DFT results

B3Co7Sc2 in P6/mmm
functional: PBE
total magnetic moment per atom: 0.3 Bohr magnetons per atom

tin monoxide in Cmce
functional: LDA
remark: doubtful: it includes the strain energy of another functional's geometry
ΔEf: -1.2 eV/atom
experiment: SnO (tetragonal, P4/nmm): formation enthalpy -286 kJ/mol